DFT results

According to TASK, a V_O–F complex near the m-HfO2(001)/a-SiO2 interface (distance to interface 1 = 1.5 Å, in m-HfO2) (remark: one site in one model; a metastable level in HSE06; the same calculation in HSE06 missed its lab check) has a trap level E_t(+1/0) above E_V of monoclinic HfO2 of 4.85 eV and a trap level E_t(0/-1) above E_V of monoclinic HfO2 of 4.52 eV.